When the ligand transfer F* + GaCl3 → Cl* + GaFCl2, which hands Cl to a top La atom (originally bonded to 9 F) on LaF3 surface with (0001) orientation (1.33 nm² cell) is calculated with r2SCAN+rVV10, the Bader charge of the reacting La atom at the transition state is 2.35 e, the Bader charge of the reacting F atom at the transition state is -0.79 e, the Bader charge of the reacting Ga atom at the transition state is 1.83 e and the Bader charge of the reacting Cl atom at the transition state is -0.73 e.